- a free-standing (001) film of 3 cation layers cut from monoclinic (P21/c) ZrO2, bare: one-shot HSE06 on r2SCAN+rVV10 orbitals and geometries (remark: not checked against measurements; it may have no barrier to the lower form; only metastable; the k-mesh can miss a band edge) electron affinity (from the bulk band edge, face with the higher vacuum level) 3.09 eV, electron affinity (from the bulk band edge, face with the lower vacuum level) 2.86 eV